First-principles data

r²SCAN predicts that Zn2LaBaSi2 in P-3m1, No. 164 (+1% isotropic strain within the (0001) plane) has an atomic volume of 24.9 Å³/atom.